With DFT-PBEsol, we obtain for CoTiO3 (#148) an E_form of -2.12 eV atom⁻¹. Measurements on it find a formation enthalpy of -291.5 kcal/mol (298 K).

Calculations on Mg2Hg4MnZnTe8 (#121) with r²SCAN+rVV10 (remark: doubtful: it includes the strain energy of another functional's geometry) yield an E_form of -0.46 eV atom⁻¹.

With PET-OMat-S (machine-learned potential), we obtain for PuZn2 (#227) an E_form of -0.23 eV atom⁻¹.

Calculations on an atomically thin sheet of InSb3S6 (#11) (1 layer) with PET-OMAD-S+D3(BJ) (machine-learned potential) yield an E_form of -0.29 eV atom⁻¹.

With DFT (LDA), we obtain for ordered Cs0.5Na2.5Bi (#156) an E_form of -0.43 eV atom⁻¹.

Calculations on X1-Lu2SiO5 with DFT-PBEsol yield an E_form of -3.38 eV atom⁻¹.

With hybrid DFT (HSE06), we obtain for TiIr2 (Pnma) an E_form of -0.88 eV atom⁻¹.

Calculations on LuScCl4Br2 (C2) with r²SCAN+D3(BJ) yield an E_form of -2.44 eV atom⁻¹.